| Crystal | Case | Method | Remark | Intrinsic activation energy (relative to the adsorbed reactant) [eV] | ΔETS (relative to the separated reactants) [eV] | Barrier for the reverse step, starting from the adsorbed products [eV] | Highest overall barrier between any state and a later state, with the desorption step counted [eV] |
|---|---|---|---|---|---|---|---|
| α-cristobalite SiO2(101) at a surface fluorine density of 4.9 nm⁻² | ligand transfer F* + TiBr4 → Br* + TiFBr3, which hands Br to a top Si atom (originally bonded to 3 O and 1 F), 1.63 nm^2 surface supercell | HSE06-D3(BJ)//r2SCAN+rVV10 | r2SCAN+rVV10 missed its lab check on barriers | 1.33 | 0.83 | 1.05 | 1.33 |